Calculated properties

A Zn atom (bonded to 4 O; to 5 O without the defect; 2.45 Å from the defect) at an O vacancy (charge +2; the missing O was bonded to 1 In, 1 Ga and 2 Zn; nearest metals In at 2.3 Å, Zn at 2.4 Å, Zn at 2.5 Å, Ga at 2.8 Å and Zn at 3.4 Å) in underdense amorphous InGaZnO4 of density 5.24 g/cm³ was studied in DFT-r2SCAN (remark: such values missed their lab check; a learned potential made the glass), where its quadrupole coupling C_Q of ⁶⁷Zn equals -22.5 MHz and its field-gradient asymmetry η equals 0.44.